Calculated properties

## TiPdSi (space group Pnma)
PBEsol results
compression modulus: 182 GPa

## In₂Al₅As₄Sb₃ (space group R3m)
PBEsol results
compression modulus: 57 GPa

## Ti2WRh (space group P4/mmm)
PET-OMat-S (machine-learned potential) results
compression modulus: 190 GPa

## NbRuCu4 (space group F-43m)
PBEsol results
compression modulus: 217 GPa

## CaSnSe₂ (space group R3̄m)
PBEsol results
compression modulus: 53 GPa

## TiCu₂ (space group P6/mmm)
PBEsol results
compression modulus: 153 GPa

## CsKMg2Sb2 (space group P4mm)
PBEsol results
compression modulus: 19 GPa

## HfWGaC (space group P3̄m1)
PET-OMAD-S (machine-learned potential) results
compression modulus: 168 GPa

## TiRhCu₂ (space group I4/mmm)
PBEsol results
compression modulus: 194 GPa

## MgCuZn₂ (space group I4̄m2)
PBEsol results
compression modulus: 85 GPa

## Cu₂HgSnSe₂Te₂ (space group Fmm2)
PBEsol results
compression modulus: 56 GPa

## Ba₂AuCu (space group P4/mmm)
PET-MAD-S 1.6 (machine-learned potential) results
compression modulus: 28 GPa